According to optB88-vdW//r2SCAN+rVV10, the reaction [C5H7O2]* + Ru(EtCp)(NC4H4) → EtCp* + [C5H7O2]Ru(NC4H4)* (Ru(EtCp)(NC4H4) = (ethylcyclopentadienyl)(pyrrolyl)ruthenium) at a full inhibitor layer of acetylacetone (enol) (bound by Hacac → C5H7O2* + ½ H2; 3.4 per nm²) on bare TiN(100) (1.78 nm² cell) (remark: not checked against measurements; from a constrained structure, not a true saddle; its electronic state is in doubt) has an E<sub>TS</sub> relative to the separated reactants of 6.10 eV and an activation barrier from the adsorbed state of 6.82 eV.
At the optB88-vdW//r2SCAN+rVV10 level, the reaction SiH3(NiPr2) → SiH2(NiPr2)* + H* (SiH3(NiPr2) = (diisopropylamino)silane) at a full inhibitor layer of aniline (bound by aniline → C6H6N* + ½ H2; 2.7 per nm²) on pristine W(110) (1.48 nm² cell) (remark: not checked against measurements; a higher saddle may lie on the way; an unconfirmed saddle) shows an E<sub>TS</sub> relative to the separated reactants of -1.07 eV and an activation barrier from the adsorbed state of 0.46 eV.
At the optB88-vdW//r2SCAN+rVV10 level, the reaction CoCp(CO)2 → Co(C5H5)(CO)* + CO* (CoCp(CO)2 = dicarbonyl(cyclopentadienyl)cobalt) at a full inhibitor layer of acetic acid (bound by AcOH → C2H3O2* + ½ H2; 7.6 per nm²) on pristine Ru(0001) (1.57 nm² cell) (remark: not checked against measurements; from a constrained structure, not a true saddle; its electronic state is in doubt; the inhibitors move aside, over an unknown barrier) shows an E<sub>TS</sub> relative to the separated reactants of 6.11 eV and an activation barrier from the adsorbed state of 6.68 eV.
According to rev-vdW-DF2//r2SCAN+rVV10, the reaction N-H* + Hf(NMe2)4 → N-Hf(NMe2)3* + HNMe2 (Hf(NMe2)4 = tetrakis(dimethylamido)hafnium) on monoclinic HfO<sub>2</sub>(001) after amination to coverages of 3.8 nm⁻² bridging NH<sub>2</sub> and 3.8 nm⁻² bridging OH (1.06 nm² cell) (remark: r2SCAN+rVV10 missed its lab check on barriers; the slab has a lower form) has an E<sub>TS</sub> relative to the separated reactants of -0.41 eV.
According to ωB97M-V//r2SCAN+rVV10, the reaction O-H* + GaCl3 → O-GaCl2* + HCl at a full inhibitor layer of (dimethylamino)trimethylsilane (bound by SiMe3(NMe2) + H* → SiC3H9* + C2H7N; 2.8 per nm²), less one molecule per cell, on amorphous SiO<sub>2</sub> with 4.1×10¹⁴ OH/cm² (1.45 nm² cell) (remark: not checked against measurements; one patch of a glass that a learned potential made; the slab has a lower form) has an E<sub>TS</sub> relative to the separated reactants of -0.18 eV, an activation barrier from the adsorbed state of 0.91 eV, a ΔE<sub>TS</sub>, inhibited minus uninhibited surface, each at its best site of 0.19 eV, a reaction energy with the products still adsorbed, referenced to the separated reactants of -0.61 eV and a ΔE<sub>rxn</sub> (separated reactants → separated products) of -0.22 eV.
At the optB88-vdW//r2SCAN+rVV10 level, the reaction O-[C3H9Si]* + HfCl4 → O-HfCl3* + [C3H9Si]Cl at a full inhibitor layer of (dimethylamino)trimethylsilane (bound by SiMe3(NMe2) + H* → SiC3H9* + C2H7N; 3.4 per nm²), less one molecule per cell, on (OH + H)/Si(100)-(2×1) (1 OH and 1 H per dimer, all OH on the same side of the row) (1.18 nm² cell) (remark: not checked against measurements) shows an E<sub>TS</sub> relative to the separated reactants of 0.97 eV, an activation barrier from the adsorbed state of 2.05 eV, a reaction energy with the products still adsorbed, referenced to the separated reactants of -1.05 eV and a ΔE<sub>rxn</sub> (separated reactants → separated products) of -0.54 eV.
According to optB88-vdW//r2SCAN+rVV10, the reaction Hf(NMe2)4 → C8H23HfN4* + H* (by C-H scission; Hf(NMe2)4 = tetrakis(dimethylamido)hafnium) at a full inhibitor layer of butylphosphonic acid (bound by BuPO3H2 → PC4H10O3* + ½ H2; 5.4 per nm²) on bare Co(0001) (1.47 nm² cell) (remark: not checked against measurements; a surface atom is drawn up, over an unknown barrier; from a constrained structure, not a true saddle) has an E<sub>TS</sub> relative to the separated reactants of 5.93 eV and an activation barrier from the adsorbed state of 6.70 eV.
At the rev-vdW-DF2//r2SCAN+rVV10 level, the reaction [C6H5N]H* + ZnEt2 → [C6H5N]ZnEt* + C2H6 (ZnEt2 = diethylzinc) at a full inhibitor layer of aniline (bound by aniline + OH* → C6H6N* + H2O; 4.5 per nm²), less one molecule per cell, on amorphous Al<sub>2</sub>O<sub>3</sub> with 7.2×10¹⁴ OH/cm² (1.11 nm² cell) (remark: not checked against measurements; an unconfirmed saddle; one patch of a glass that a learned potential made; the slab has a lower form) shows an E<sub>TS</sub> relative to the separated reactants of 1.04 eV.
According to r2SCAN+rVV10, the reaction Mo(cht)(CO)2* + H2 → Mo(cht)(CO)(H2)* + CO on amorphous MoO3 with 4.1 OH per nm² (a model of molybdenum's native oxide), carrying the product of Mo(cht)(CO)3 → Mo(cht)(CO)2* + CO (1.46 nm² cell) (remark: not checked against measurements; from a constrained structure, not a true saddle; one patch of a glass that a learned potential made; the precursor's own reaction is doubtful) has an E<sub>TS</sub> relative to the separated reactants of 0.55 eV.
At the optB88-vdW//r2SCAN+rVV10 level, the reaction MoO2Cl2 → MoO2Cl* + Cl* at a full inhibitor layer of octylphosphonic acid (bound by OctPO3H2 → PC8H18O3* + ½ H2; 5.9 per nm²) on pristine Mo(110) (1.54 nm² cell) (remark: not checked against measurements; its electronic state is in doubt; the inhibitors move aside, over an unknown barrier; the top may be a constrained point on the way into the layer) shows an E<sub>TS</sub> relative to the separated reactants of 6.35 eV.
According to optB88-vdW//r2SCAN+rVV10, the reaction Si(NCO)4 → Si(NCO)3* + NCO* at a full inhibitor layer of butanethiol (bound by BuSH → C4H9S* + ½ H2; 6.1 per nm²), less one molecule per cell, on bare Cu(111) (1.48 nm² cell) (remark: not checked against measurements; a higher saddle may lie on the way; from a constrained structure, not a true saddle) has an E<sub>TS</sub> relative to the separated reactants of 2.11 eV, an activation barrier from the adsorbed state of 3.06 eV and a ΔE<sub>TS</sub>, inhibited minus uninhibited surface, each at its best site of 1.64 eV.